At the hybrid DFT (HSE06) level, H-decorated O vacancy near the interface of amorphous La₂O₃ on amorphous SiO₂ (3.1 Å into the amorphous La2O3 from interface 1) (remark: one site in one model; a lower electronic state wasn't relaxed; not checked against measurements) shows a binding energy (positive if bound) relative to interstitial H 5.5 Å into the amorphous La₂O₃, Fermi level at the CBM of amorphous La₂O₃ of -0.29 eV.